Calculated properties

RPBE//rev-vdW-DF2 predicts that the elementary step HI(ads) + Cl(ads) → HCl(ads) + I(ads) on Ru(0001) (remark: not checked against measurements) has an energy of reaction with all species adsorbed separately of -0.45 eV.
optB88-vdW//rev-vdW-DF2 predicts that the elementary step H₂(ads) + F(ads) → HF(ads) + H(ads) on Mo(110) (remark: not checked against measurements) has an energy of reaction with all species adsorbed separately of 0.74 eV.
rev-vdW-DF2 predicts that the surface reaction BO(ads) → B(ads) + O(ads) on Al/Ni-terminated NiAl(110) (remark: not checked against measurements) has an energy of reaction with all species adsorbed separately of 0.68 eV.
RPBE//r2SCAN+rVV10 predicts that the reaction Ge (second layer) + Si (top layer) → Ge (top layer) + Si (second layer) (direct exchange between the top two layers; the two bonded atoms swap places directly, with no adatom or vacancy to help) on Cl-covered Si(001)-2×1, strained by −1.5% in its plane (surface supercell of 2.29 nm²) (remark: not checked against measurements) has a reaction energy, E(products) − E(reactants) of 0.28 eV.